MnCo [Pm$\bar{3}$m] | revPBE | total magnetic moment per atom 2.02 μ_B/atom
KBiNb$_2$O$_6$ [P4/mmm], pressurized to 10 GPa | DFT (PBE) | average DOS within approximately ±0.2 eV of the Fermi level 0.402 states/eV per atom
BaIn$_2$Al$_2$ [Imm2], +3.6% biaxial (001) strain at constant perpendicular cell length | DFT (PBEsol) | average DOS within approximately ±0.2 eV of the Fermi level 0.327 states/eV per atom | strain energy E$_s$ 19.60 meV atom⁻¹ | ⟨σ$_∥$⟩ (tension positive) 3.161 GPa
Ni$_3$AuCu$_2$Sn$_2$ [Pm], ε$_{biax}$ = +1.2% in the (001) plane | revPBE | average DOS within approximately ±0.2 eV of the Fermi level 0.593 states/eV per atom | strain energy E$_s$ 1.833 meV atom⁻¹ | ⟨σ$_∥$⟩ (tension positive) 1.440 GPa
MoSeTe [R3m], ε$_{biax}$ = +2% in the (0001) plane | PBE+D3(BJ) | strain along the (0001) plane normal -1.364 %
InGaSSe [P$\bar{3}$m1], ε$_{biax}$ = +2.4% in the (0001) plane | PET-MAD-S 1.6+D3(BJ) (machine-learned potential) | mean atomic volume 26.1 Å³ per atom
Mg$_5$HgSe$_2$Te$_4$ [P3m1] | DFT (PBE) | ΔE$_f$ -0.86 eV per atom
Pb$_3$ZrTi$_2$O$_9$ [Pmm2], ε$_{biax}$ = +2% in the (100) plane | DFT (r2SCAN) (remark: doubtful) | CBM effective mass 1.33 m0